Crystal	Case	Functional	Remark	Ga 2p binding energy relative to the average for gallium in the defect-free film [eV]
amorphous In-Ga mixed oxide with a molar In-to-Ga ratio of 2:1	Ga atom (neighbours O at 1.87, 1.88 and 1.91 Å; H at 1.55 Å; nearest metal Ga at 3.17 Å; 1.56 Å from the defect) at an O vacancy holding one H (charge +1; as H on metal; the missing O was bonded to 2 In and 2 Ga; nearest metals Ga at 1.8 Å, Ga at 2.6 Å, In at 2.7 Å, Ga at 3.5 Å and Ga at 3.5 Å)	r²SCAN ΔSCF	not checked against measurements; a learned potential made the glass; includes a lasting rearrangement of the glass; without the cell's charged background, about 0.2 eV higher per unit of positive charge	0.27